First-principles data

In0.25Al0.75As/MgS on GaAs(110) / HSE06 + spin-orbit coupling / hole barrier from the first layer into the second layer 2.65 eV / calculated bandgap of the first layer 1.66 eV / calculated bandgap of the second layer 4.53 eV
Bi0.5Y0.5ScO3/BiGaO3 heterojunction, coherently strained to (001)-oriented SrTiO3 / a dielectric-dependent hybrid + spin-orbit coupling / hole barrier from the first layer into the second layer 0.00328 eV / calculated bandgap of the first layer 4.16 eV / calculated bandgap of the second layer 3.19 eV
CaSnO3/Ba0.5Pb0.5HfO3 on SrSnO3(001) / a dielectric-dependent hybrid + spin-orbit coupling / hole barrier from the first layer into the second layer -1.18 eV / calculated bandgap of the first layer 4.56 eV / calculated bandgap of the second layer 3.98 eV
PbTiO3/NaSb0.75Ta0.25O3 heterojunction, coherently strained to (001)-oriented GdScO3 / a dielectric-dependent hybrid + spin-orbit coupling / hole barrier from the first layer into the second layer 1.68 eV / calculated bandgap of the first layer 2.42 eV / calculated bandgap of the second layer 3.91 eV
CaSnO3/La0.5Y0.5LuO3 on PrScO3(001) / a dielectric-dependent hybrid + spin-orbit coupling / hole barrier from the first layer into the second layer -1.41 eV / calculated bandgap of the first layer 4.61 eV / calculated bandgap of the second layer 6.45 eV
β-Al0.25In0.25Ga1.5O3/β-Al1.5In0.25Ga0.25O3 heterojunction, coherently strained to (010)-oriented β-Al0.75Ga1.25O3 / a dielectric-dependent hybrid + spin-orbit coupling (remark: this method failed a lab check: barrier for holes) / hole barrier from the first layer into the second layer 0.245 eV
NaSbO3/LaAlO3 heterojunction, coherently strained to (001)-oriented NdGaO3 / a dielectric-dependent hybrid + spin-orbit coupling / hole barrier from the first layer into the second layer -0.915 eV / calculated bandgap of the first layer 3.60 eV / calculated bandgap of the second layer 5.44 eV
Ga0.875In0.125N/Ga0.75Al0.25N heterojunction, coherently strained to (0001)-oriented GaN / HSE06 + spin-orbit coupling (remark: this method failed a lab check: barrier for holes) / hole barrier from the first layer into the second layer 0.308 eV
β-In0.25Al0.75GaO3/β-Ga0.5Al1.5O3 heterojunction, coherently strained to (010)-oriented β-Al1.25Ga0.75O3 / a dielectric-dependent hybrid + spin-orbit coupling (remark: this method failed a lab check: barrier for holes) / hole barrier from the first layer into the second layer 0.241 eV
Ga0.6875In0.3125N/Al0.875In0.125N heterojunction, coherently strained to (10−10)-oriented ZnO / HSE06 + spin-orbit coupling (remark: this method failed a lab check: barrier for holes) / hole barrier from the first layer into the second layer 0.621 eV
Zn0.9375Mg0.0625Se/AlAs on GaAs0.4375P0.5625(110) / HSE06 + spin-orbit coupling / hole barrier from the first layer into the second layer -0.617 eV / calculated bandgap of the first layer 2.37 eV / calculated bandgap of the second layer 1.65 eV
PbTiO3/NaSbO3 heterojunction, coherently strained to (001)-oriented La0.5Y0.5GaO3 / a dielectric-dependent hybrid + spin-orbit coupling / hole barrier from the first layer into the second layer 2.27 eV / calculated bandgap of the first layer 2.26 eV / calculated bandgap of the second layer 3.75 eV
GaSb0.3125P0.6875/AlP heterojunction, coherently strained to (110)-oriented GaAs / HSE06 + spin-orbit coupling / hole barrier from the first layer into the second layer 1.09 eV / calculated bandgap of the second layer 2.05 eV
β-Al0.25Ga1.75O3/β-AlIn0.5Ga0.5O3 on β-AlIn0.5Ga0.5O3(010) / a dielectric-dependent hybrid + spin-orbit coupling (remark: this method failed a lab check: barrier for holes) / hole barrier from the first layer into the second layer 0.134 eV
Ge/GaAs on GaAs(110) / HSE06 + spin-orbit coupling / hole barrier from the first layer into the second layer 0.583 eV / calculated bandgap of the first layer 0.711 eV / calculated bandgap of the second layer 1.30 eV; vs measured: the interface of Ge with GaAs: valence band offset 0.49 eV (Ge's edge is the higher, average over several GaAs faces, amorphous and crystalline Ge, photoemission)
Na0.5K0.5SbO3/SrTiO3 heterojunction, coherently strained to (001)-oriented La0.5Y0.5Ga0.25Sc0.75O3 / a dielectric-dependent hybrid + spin-orbit coupling / hole barrier from the first layer into the second layer -0.863 eV / calculated bandgap of the first layer 2.19 eV / calculated bandgap of the second layer 3.40 eV